Computed values

Within r²SCAN+D4, MgCdZnS3 (Imm2, orthorhombic) is found to have a calculated bandgap of 2.5 eV.
Within PBEsol, Hf3ZrC2N2 (Cmmm, orthorhombic) is found to have an average volume per atom of 12 Å³ per atom.
Sr2SnPbBr8 (C2/m, monoclinic) was studied in MS1, where its me* equals 0.75 mₑ.
Y2C3N6 (C2/m, monoclinic) was studied in vdW-DF-C09, where its formation energy per atom equals -1.1 eV atom⁻¹.
CaLaS2 (P4/mmm, tetragonal) was studied in PET-MAD-S 1.6 (machine-learned potential), where its minimum optical phonon frequency ω_min at the Γ point (imaginary modes negative) equals 108.7 cm⁻¹.
Ba2CoGa (R3m, rhombohedral) (+0.5% uniaxial deformation along [11-20]) was studied in r²SCAN+rVV10, where its average DOS within approximately ±0.2 eV of the Fermi level equals 1.183 states/eV per atom, its strain energy equals 0.026 meV/atom and its axial stress under uniaxial loading (tensile positive) equals 0.055 GPa.
Within optB88-vdW+U, Li2Al2SeS3 (C2, monoclinic) (remark: doubtful) is found to have a hole conductivity effective mass (directional harmonic mean) of 0.749 mₑ.
SrCd3C4N8 (R-3m, rhombohedral) was studied in WC (remark: doubtful), where its hole conductivity effective mass (directional harmonic mean) equals 0.803 mₑ.
Within PET-OMat-S (machine-learned potential), Mg2SiO4 (P-3m1, trigonal) (+2.4% uniaxial deformation along [11-20]) is found to have a strain energy of 2.082 meV/atom and an axial stress under uniaxial loading (tensile positive) of 2.594 GPa.
ordered InSe0.75S0.25 (R3m, rhombohedral) (at p = 1 GPa) was studied in HSE06+D3(BJ), where its average volume per atom equals 27 Å³ per atom.
Ba2AgCuAs2 (P-6m2, hexagonal) was studied in rSCAN (remark: doubtful: the gap is so narrow that the bands may be crossed or inverted), where its calculated min. direct gap equals 0.274 eV.
NbCu2 (Immm, orthorhombic) (in the unit cell of NbNi2) was studied in LDA, where its average DOS within approximately ±0.2 eV of the Fermi level equals 0.627 states/eV per atom and its Fermi velocity averaged over the Fermi surface equals 3.784 10⁵ m/s.